Calculated properties

compound; symmetry; theory; remark; result; measured
cubic Pd2P; No. 225; r2SCAN; -; "mean atoms-in-molecules (AIM) charge on Pd 0.02 e; mean atoms-in-molecules (AIM) charge on P -0.05 e"; -
rhombohedral Sb2Te2S; No. 166; r2SCAN+rVV10; -; "effective mass of electrons in the (001) plane 0.11 m_0; conduction-band effective mass along c 0.14 m_0"; -
Pd8Se; I4/mmm; r2SCAN; -; "plasma frequency ω_p 3.84 eV; r.m.s. Fermi speed 2.53 ×10⁵ m/s; ρλ 9.55 ×10⁻¹⁶ Ω m²; minimum plasma energy ħω_p 3.66 eV; ω_p,max 4.18 eV; figure of merit ρλ along the optimal transport axis 7.94 ×10⁻¹⁶ Ω m²"; -
orthorhombic Ra4CaCu2O6(CO3); No. 38; r2SCAN+U; Its Cu is formally divalent, but has no moment here. Opposed spins weren't tried, and may lie lower and have a far wider gap, so this state and its values may be false; enthalpy of formation -2.29 eV per atom; -
Ti3TaGa2N2; P3m1; r2SCAN; -; "Ti 3d PDOS per atom integrated over occupied states 2.7; centroid of the occupied Ti 3d PDOS (E_F = 0) -2.71 eV; Ta 5d PDOS per atom integrated over occupied states 3.7; centroid of the occupied Ta 5d PDOS (E_F = 0) -3.51 eV; Ga 4s PDOS per atom integrated over occupied states 1.2; centroid of the occupied Ga 4s PDOS (E_F = 0) -6.59 eV"; -
CsK2Te6; C2/m; r2SCAN+rVV10; -; "nearest-neighbour Te–Te distance 2.88 angstrom; NN K–Te separation 3.55 angstrom; NN Cs–Te separation 3.80 angstrom"; -
orthorhombic Pd6Au5Bi; No. 71; r2SCAN; -; "reflectance at 450 nm 54 %; reflectance at 550 nm 60 %; reflectance at 633 nm 64 %; reflectance at 650 nm 64 %"; -
Sc2AgGa3; P3m1; r2SCAN; -; "unscreened intraband plasma energy 2.49 eV; minimum unscreened plasma energy over polarizations 1.67 eV; lowest bulk plasmon energy 13.56 eV; solar absorptance of an opaque sample 46 %; luminous transmittance of a 10 nm thick film 18 %; hyperbolic bandwidth 0.00 eV"; -
orthorhombic Sr2Pt2GaAl; No. 72; r2SCAN; -; "zz component of the Sr electric-field-gradient tensor in its principal axis system 0.77 ×10²¹ V/m²; EFG asymmetry (Sr) 0.15; Sr quadrupolar coupling magnitude 5.65 MHz; max. NQR freq. (Sr) 0.941 MHz; zz component of the Ga electric-field-gradient tensor in its principal axis system 1.89 ×10²¹ V/m²; EFG asymmetry (Ga) 0.96"; -
hexagonal BaMg3Ag; No. 194; r2SCAN; -; "hyperbolic bandwidth 0.00 eV; mean ε2 over 800–2500 nm (interband only, no Drude term) 30"; -
orthorhombic ZrAu4; No. 62; r2SCAN; -; "PDOS(E_F) of zirconium 4d orbitals per eV per atom of Zr 0.81; PDOS(E_F) of gold 5d orbitals per eV per atom of Au 0.071"; -
U3Fe2Si7; Cmmm; r2SCAN; -; "shear elastic modulus 86.4 GPa; Young modulus 212 GPa; ν 0.22; theoretical density 8.60 g/cc; K 128 GPa; A_U 0.13"; density 8.6 g/cm³ (X-ray density, X-ray diffraction)